Calculated properties

optB88-vdW//rev-vdW-DF2 predicts that CHC* → CH* + C* on O-precovered Mo(110) (6.2 O/nm²) (1.12 nm² surface supercell) (remark: the same calculation in rev-vdW-DF2 missed its lab check on clean surfaces' barriers; the layer rearranges into a higher form than its reference, and a lower one may exist) has an Ea,rev (from separately adsorbed products) of 1.63 eV.